Relaxed structures from a DFT study of Rh on Ga's site in GaP (F-43m)

They can include metastable forms and reference structures, such as a clean host or a free molecule. Learned potentials proposed many of the starting structures, and made any amorphous part.

A periodic cell (Ga107P108Rh, charge -1, net moment 3 μB), relaxed in HSE06:
216
Lattice="0 0 16.3558 0 16.3559 0 -16.3559 0 0" pbc="T T T"
Ga -10.915 0.001 -0.001
Ga -5.442 0.001 -0.001
Rh 0.001 -0.001 0.001
Ga -13.647 2.711 0.02
Ga -8.179 2.725 -0.001
Ga -0.001 5.443 -0.001
Ga -10.905 5.453 0.001
Ga -13.633 8.179 -0.001
Ga -2.725 8.179 -0.001
Ga -5.453 10.905 0.001
Ga -0.001 10.915 -0.001
Ga -8.179 13.633 -0.001
Ga -2.711 13.647 0.02
P -15.015 1.345 1.341
P -1.344 15.015 1.341
P -9.544 1.364 1.361
P -4.081 1.363 1.361
P -12.266 4.093 1.361
P -6.815 4.089 1.362
P -1.363 4.081 1.361
P -14.995 6.814 1.361
P -9.541 6.817 1.362
P -4.089 6.815 1.362
P -12.269 9.544 1.362
P -6.817 9.541 1.362
P -1.364 9.544 1.361
P -14.996 12.278 1.36
P -9.544 12.269 1.362
P -4.093 12.266 1.361
P -12.278 14.996 1.36
P -6.814 14.995 1.361
Ga -13.648 0.023 2.708
Ga -8.179 0.001 2.723
Ga -16.336 2.711 2.709
Ga -10.908 2.727 2.725
Ga -5.445 2.72 2.718
Ga -2.72 5.445 2.718
Ga -13.631 5.45 2.725
Ga -8.178 5.451 2.724
Ga -10.907 8.18 2.724
Ga -5.451 8.178 2.724
Ga -0.001 8.179 2.723
Ga -13.638 10.914 2.718
Ga -8.18 10.907 2.724
Ga -2.727 10.908 2.725
Ga -10.914 13.638 2.718
Ga -5.45 13.631 2.725
Ga -0.023 13.648 2.708
Ga -2.711 16.336 2.709
P -12.266 1.363 4.09
P -6.815 1.364 4.087
P -1.363 1.363 4.079
P -14.995 4.093 4.09
P -9.541 4.09 4.088
P -4.088 4.088 4.086
P -12.268 6.817 4.088
P -6.815 6.815 4.088
P -1.364 6.815 4.087
P -14.994 9.544 4.087
P -9.543 9.543 4.088
P -4.09 9.541 4.088
P -12.27 12.27 4.086
P -6.817 12.268 4.088
P -1.363 12.266 4.09
P -14.996 14.996 4.078
P -9.544 14.994 4.087
P -4.093 14.995 4.09
Ga -0.001 0.001 5.44
Ga -13.63 2.727 5.447
Ga -8.178 2.726 5.45
Ga -2.72 2.72 5.443
Ga -5.45 5.45 5.448
Ga -13.632 8.18 5.449
Ga -8.179 8.179 5.45
Ga -2.726 8.178 5.45
Ga -10.908 10.908 5.448
Ga -13.638 13.638 5.442
Ga -8.18 13.632 5.449
Ga -2.727 13.63 5.447
Ga -10.905 0.004 5.45
Ga -5.453 -0.001 5.451
Ga -10.906 5.453 5.45
Ga 0.001 5.453 5.451
Ga -5.453 10.906 5.45
Ga -0.004 10.905 5.45
P -14.995 1.364 6.812
P -9.541 1.364 6.815
P -4.089 1.364 6.813
P -12.268 4.09 6.815
P -6.815 4.09 6.814
P -1.364 4.089 6.813
P -14.994 6.817 6.815
P -9.542 6.816 6.814
P -4.09 6.815 6.814
P -12.268 9.543 6.813
P -6.816 9.542 6.814
P -1.364 9.541 6.815
P -14.994 12.269 6.812
P -9.543 12.268 6.813
P -4.09 12.268 6.815
P -12.269 14.994 6.812
P -6.817 14.994 6.815
P -1.364 14.995 6.812
Ga -13.633 0.001 8.177
Ga -8.179 0.002 8.177
Ga -2.725 0.001 8.177
Ga -10.906 2.726 8.178
Ga -5.451 2.726 8.176
Ga -0.001 2.725 8.177
Ga -13.632 5.451 8.178
Ga -8.179 5.452 8.177
Ga -2.726 5.451 8.176
Ga -10.906 8.179 8.177
Ga -5.452 8.179 8.177
Ga -0.002 8.179 8.177
Ga -13.632 10.907 8.175
Ga -8.179 10.906 8.177
Ga -2.726 10.906 8.178
Ga -10.907 13.632 8.175
Ga -5.451 13.632 8.178
Ga -0.001 13.633 8.177
P -12.269 1.364 9.541
P -6.817 1.364 9.539
P -1.363 1.363 9.542
P -14.994 4.089 9.541
P -9.542 4.09 9.541
P -4.09 4.09 9.54
P -12.268 6.815 9.54
P -6.816 6.816 9.54
P -1.364 6.817 9.539
P -14.994 9.541 9.538
P -9.542 9.542 9.54
P -4.09 9.542 9.541
P -12.268 12.268 9.539
P -6.815 12.268 9.54
P -1.364 12.269 9.541
P -14.995 14.995 9.541
P -9.541 14.994 9.538
P -4.089 14.994 9.541
Ga -10.905 -0.001 10.903
Ga -5.452 0.004 10.904
Ga -0.001 0.001 10.913
Ga -13.638 2.72 10.911
Ga -8.179 2.726 10.905
Ga -2.727 2.727 10.907
Ga -10.907 5.45 10.905
Ga -5.452 5.452 10.904
Ga -0.004 5.452 10.904
Ga -13.632 8.178 10.904
Ga -8.179 8.179 10.904
Ga -2.726 8.179 10.905
Ga -10.906 10.906 10.903
Ga -5.45 10.907 10.905
Ga 0.001 10.905 10.903
Ga -13.631 13.631 10.906
Ga -8.178 13.632 10.904
Ga -2.72 13.638 10.911
P -14.995 1.363 12.275
P -9.543 1.364 12.267
P -4.091 1.362 12.265
P -12.27 4.088 12.268
P -6.816 4.09 12.266
P -1.362 4.091 12.265
P -14.994 6.815 12.267
P -9.542 6.815 12.266
P -4.09 6.816 12.266
P -12.268 9.541 12.266
P -6.815 9.542 12.266
P -1.364 9.543 12.267
P -14.995 12.266 12.263
P -9.541 12.268 12.266
P -4.088 12.27 12.268
P -12.266 14.995 12.263
P -6.815 14.994 12.267
P -1.363 14.995 12.275
Ga -8.179 0.001 13.631
Ga -2.709 0.022 13.647
Ga -10.913 2.72 13.635
Ga -5.449 2.727 13.629
Ga -0.022 2.709 13.647
Ga -13.638 5.445 13.635
Ga -2.727 5.449 13.629
Ga -8.179 5.451 13.63
Ga -10.906 8.178 13.63
Ga -5.451 8.179 13.63
Ga -0.001 8.179 13.631
Ga -13.63 10.908 13.628
Ga -8.178 10.906 13.63
Ga -2.72 10.913 13.635
Ga -16.336 13.647 13.645
Ga -10.908 13.63 13.628
Ga -5.445 13.638 13.635
Ga -13.647 16.336 13.645
P -1.34 1.34 15.016
P -12.277 1.363 14.993
P -6.814 1.363 14.992
P -14.995 4.081 14.993
P -9.543 4.089 14.992
P -4.091 4.091 14.993
P -12.269 6.815 14.992
P -6.817 6.817 14.992
P -1.363 6.814 14.992
P -14.995 9.544 14.992
P -9.541 9.541 14.992
P -4.089 9.543 14.992
P -12.266 12.266 14.992
P -6.815 12.269 14.992
P -1.363 12.277 14.993
P -15.015 15.015 15.011
P -9.544 14.995 14.992
P -4.081 14.995 14.993
Ga -2.709 2.709 16.334
Ga -13.648 13.648 16.333
Ga -5.452 5.452 16.352
Ga -8.179 8.179 16.354
Ga -10.905 10.905 16.352
